## triclinic Ba8Sr7Ca8EuMo8O48 in P1
HSEsol results
volume: 13.8 Å³ per atom